When the (103) surface of OsIr in P4/mmm (slab: large) is calculated with r2SCAN, the E_ad of N using r²SCAN is -1.27 eV, the E_ad of O using r²SCAN is -0.55 eV and the r2SCAN adsorption energy of N relative to that of O is -0.72 eV. When Co2FeSi3 in Cmmm, #65 (compare: mixture) is calculated with LDA against the same mixture relaxed again, the ΔE_LDA vs. competing-phase mixture is 144 meV/atom.